According to ωB97X-D3(BJ), the gas-phase formation of SiHCl₂OCH(CH₃)₂ and HCl from SiHCl₃ and CH₃CH(CH₃)OH by protonolysis has an entropy of reaction at 298 K and 1 bar of -23.1 J/(mol K) and a ΣZPE(products) − ΣZPE(reactants) of -9.4 kJ/mol. At the ωB97X-D3(BJ) level, the gas-phase protolysis MoO2Cl2 + (CH3)2NNH2 → MoO2(CH3N(CH3)NH)Cl + HCl shows an entropy of reaction at 298 K and 1 bar of -32.8 J/(mol K) and a ΣZPE(products) − ΣZPE(reactants) of -10.9 kJ/mol. According to ωB97X-D3(BJ), the gas-phase silylation Rh(C2H4)2Cp + SiH4 → Rh(C2H4)2(SiH3) + CpH has an entropy of reaction at 298 K and 1 bar of 37.1 J/(mol K) and a ΣZPE(products) − ΣZPE(reactants) of 1.7 kJ/mol. According to ωB97X-D3(BJ), the gas-phase reaction CoCp(CO)2 + SiH(NH2)3 → CoH(CO)2 + Si(NH2)3(cyclo[CHCHCHCHCH]) (second reactant: a molecular model of a hydride on nitride; surface modeled: silicon nitride) has an entropy of reaction at 298 K and 1 bar of 46.8 J/(mol K) and a ΣZPE(products) − ΣZPE(reactants) of -16.3 kJ/mol. According to ωB97X-D3(BJ), the gas-phase formation of SiCl(CH₃)₃ and H₂ from SiH(CH₃)₃ and HCl by protonolysis has an entropy of reaction at 298 K and 1 bar of -25.3 J/(mol K) and a ΣZPE(products) − ΣZPE(reactants) of -8.3 kJ/mol. At the ωB97X-D3(BJ) level, the gas-phase formation of SiHCl₂OCHO and HCl from SiHCl₃ and HCOOH by protonolysis shows an entropy of reaction at 298 K and 1 bar of -9.4 J/(mol K) and a ΣZPE(products) − ΣZPE(reactants) of -11.0 kJ/mol. At the ωB97X-D3(BJ) level, the gas-phase reaction Hf(MeCp)2(CH3)2 + cyclo[NHSiH2NHSiH2] → Hf(cyclo[NSiH2NHSiH2])(MeCp)2(CH3) + CH4 (second reactant: a molecular model of a silazane ring of two Si; surface modeled: silicon nitride) (remark: a structure keeps a stray imaginary mode) shows an entropy of reaction at 298 K and 1 bar of -39.6 J/(mol K) and a ΣZPE(products) − ΣZPE(reactants) of 2.6 kJ/mol. At the ωB97X-D3(BJ) level, the gas-phase formation of CuH and AlH₂Cl from CuCl and AlH₃ via ligand exchange shows an entropy of reaction at 298 K and 1 bar of 4.7 J/(mol K) and a ΣZPE(products) − ΣZPE(reactants) of -1.5 kJ/mol. According to ωB97X-D3(BJ), the gas-phase formation of MoO₂(C₂H₅)Cl and Zn(C₂H₅)Cl from MoO₂Cl₂ and Zn(C₂H₅)₂ via ligand exchange has an entropy of reaction at 298 K and 1 bar of 5.7 J/(mol K) and a ΣZPE(products) − ΣZPE(reactants) of 0.5 kJ/mol. At the ωB97X-D3(BJ) level, the addition reaction MoOF₄ + NH₃ → Mo(NH₂)(OH)F₄ in the gas phase shows an entropy of reaction at 298 K and 1 bar of -140.3 J/(mol K) and a ΣZPE(products) − ΣZPE(reactants) of 7.6 kJ/mol. At the ωB97X-D3(BJ) level, the SiF₃ + H₂ abstraction channel of the gas-phase H + SiHF₃ reaction shows an entropy of reaction at 298 K and 1 bar of 21.0 J/(mol K) and a ΣZPE(products) − ΣZPE(reactants) of 1.3 kJ/mol. According to ωB97X-D3(BJ), the formation of Rh(SiClF₂)(PF₃)₂ from RhCl(PF₃)₂ and SiF₂ via gas-phase insertion (remark: the bond is only partly broken in the product) has an entropy of reaction at 298 K and 1 bar of -175.6 J/(mol K) and a ΣZPE(products) − ΣZPE(reactants) of 6.2 kJ/mol. At the ωB97X-D3(BJ) level, the gas-phase oxidative addition WCp2 + CH3OH → WH(CH3O)Cp2 shows an entropy of reaction at 298 K and 1 bar of -196.9 J/(mol K) and a ΣZPE(products) − ΣZPE(reactants) of 6.1 kJ/mol. According to ωB97X-D3(BJ), the gas-phase silylation TiCpCl3 + SiH4 → Ti(SiH3)CpCl2 + HCl has an entropy of reaction at 298 K and 1 bar of -9.7 J/(mol K) and a ΣZPE(products) − ΣZPE(reactants) of -2.3 kJ/mol. At the ωB97X-D3(BJ) level, the gas-phase ligand exchange ZrF4 + AlCl3 → ZrClF3 + AlCl2F shows an entropy of reaction at 298 K and 1 bar of 20.3 J/(mol K) and a ΣZPE(products) − ΣZPE(reactants) of 0.5 kJ/mol. At the ωB97X-D3(BJ) level, the vapor-phase conversion of Cu(acac)2 and Zn(C₂H₅)₂ into Cu(C₂H₅)(acac) and Zn(C₂H₅)(acac) via exchange of ligands (acac: acetylacetonate) shows an entropy of reaction at 298 K and 1 bar of 26.2 J/(mol K) and a ΣZPE(products) − ΣZPE(reactants) of -2.2 kJ/mol.